DFT results

TASK gives V_O with 2 added H near the a-Al2O3/a-InGaZn4O7 interface (0.7 Å into the amorphous Al2O3 from interface 1) (remark: one site in one model; shallow levels aren't counted; the passivant doesn't stay bonded at the defect; includes a wider rearrangement of the stack) a stable charge with the Fermi level at the VBM of amorphous InGaZn4O7 of 4 e and a stable charge with the Fermi level at the CBM of amorphous InGaZn4O7 of 2 e.